Formula, Space group, Case, Theory, Remark, ⁶⁹Ga isotropic hyperfine coupling [MHz], Axial hyperfine coupling constant b of ⁶⁹Ga (with A∥ = a + 2b) [MHz]
wurtzite gallium(III) nitride, "P63mc, No. 186", "vacancy-silicon pair (V_Ga–Si_Ga), charge 0, spin 1, about C1 symmetry, nucleus: Ga with 4 N at 1.91 to 1.99 Å, 5.15 Å from the atom with the most spin", PBEsol on HSE06 geometries, the ground state is unsure; the isotropic part lacks core polarization, -43.9, 0.56
monoclinic gallium(III) oxide, -, "oxygen-aluminum pair (O_i–Al_Ga), charge -1, spin 1/2, on the Ga site with 6 O at a mean 2.00 Å, about C1 symmetry, nucleus: Ga with 6 O at 1.93 to 2.19 Å, 2.49 Å from the atom with the most spin", DFT-HSE06, this charge is never the stable one; the isotropic part lacks core polarization, -38.5, -1.10